Computed values

Compound & Case & Theory & Remark & Result \\
\hline
(101)-oriented alpha-cristobalite SiO$_{2}$ with a silanol number of 4.9 OH/nm2 (all single silanols) & reaction O-SiH2(SiH3)* + H2O → O-SiH2(OH)* + SiH4 (co-reactant's ligand exchange; following O-H* + Si3H8 → O-SiH2(SiH3)* + SiH4; the grafted Si is bonded to one O of the surface), 1.63 nm² cell & RPBE//r2SCAN+rVV10 & not checked against measurements & adsorption energy before reaction (negative if bound) -0.32 eV; reaction energy (from the separated reactants to the separated products) -1.28 eV; reaction energy (from the separated reactants to the separated products, at the best site found) -1.34 eV; reaction energy (from the separated reactants to the adsorbed products, before desorption) -1.20 eV; desorption energy of the gaseous product -0.09 eV \\
Ge(110) with H termination away from the reaction site & reaction B(CH3)3(g) → B(CH3)2* + CH3* (dissociative adsorption) at two bonded surface atoms (bare Ge and bare Ge), 1.36 nm² cell & r2SCAN+rVV10 & not checked against measurements & adsorption energy before reaction (negative if bound) -0.36 eV; reaction energy (from the separated reactants to the product) -1.18 eV \\
Si(110), with one H on each top Si atom & etch step Br2(g) → Br (held as an anion, near the surface but with no covalent bond to it) + Br (on the site's own Si and its neighbour Si), with the surface's Si-Si (the named bond) parted (the first reaction of Br2 near the Si-Si chain bond of (*Si)(*SiH)SiBr2; once the site has reacted with 1 HBr), 1.25 nm² cell & HSE06-D3(BJ)//r2SCAN+rVV10 with a ωB97M-V cluster correction & not checked against measurements & adsorption energy before reaction (negative if bound) -0.32 eV; reaction energy (from the separated reactants to the product) 0.07 eV \\